- Hf2ZrS2Se4 (Cm, #8): PBE+D3(BJ) average interlayer spacing 5.993 Å
- Al5PAs3Sb (R3m): DFT (PBE) (remark: doubtful) static dielectric constant ε0 12.0
- WMoSeTe3 (P3m1, #156), neutral Se on the W site (SeW), 24-atom simulation cell, with respect to the elemental phases: rev-vdW-DF2 E_form 2.15 eV
- IrRu3Se8 (R-3, #148): MACE-MPA-0 (machine-learned potential) compression modulus 173 GPa
- zirconia (ZrO2) (C2/m, #12), (100) surface, slab thickness = 12.6 Å: DFT (LDA) conduction band minimum below the vacuum level 3.17 eV; vs measured: ZrO2 (phase not stated): electron affinity = 2.07 eV
- CaAgGe (P-62m, #189): DFT (r2SCAN) density of states N(E) averaged over approximately EF ± 0.4 eV 0.509 states/eV per atom
- Li4Zn4AsP3 (P-43m, #215): DFT (PBE) CBM effective mass 0.26 m_0
- Mg5S4Se (R3m), (11-20) surface, 8.1 Å film: PBE+D3 (remark: doubtful: it includes the strain energy of another functional's geometry) γ_surf 0.75 J/m^2
- WSSe, N incorporated on the S sublattice (NS) in a sheet, 1 in every 12 substituted: DFT (PBEsol) conduction band minimum below the vacuum level 5.13 eV
- Ga2PAs (C2), Ge substituting for P (site 3 of 3), 1 in 9: DFT (PBE) cell parameter a 5.622 Å, b 17.00 Å, unit-cell parameter c 5.626 Å, avg. dopant–NN distance (4 neighbors) 2.450 Å, change in average atomic volume 0.832 %
- Pt5S7Se3 (P3m1, #156): DFT (LDA) density of states N(E) averaged over approximately EF ± 0.4 eV 0.187 states/eV per atom
- PdNiSi2 (Pmc2_1, #26), (010) surface, slab thickness = 17.8 Å: MACE-MPA-0 (machine-learned potential) γ_surf 1.66 J/m^2
- tin monosulfide (SnS) (Pnma, #62): HSE06@PBE computed band gap 1.05 eV; vs measured: band gap = 1.1 eV (orthorhombic, approximate)
- CSi4 (C2/m, #12), (010) surface, slab thickness = 3.5 Å: DFT (r2SCAN) γ_surf 0.88 J/m^2
- WRe2S6, 2D sheet: PET-OMat-S (machine-learned potential) E_form -0.52 eV per atom
- MnGe (P213): MACE-MPA-0 (machine-learned potential) volume 13.4 Å³ per atom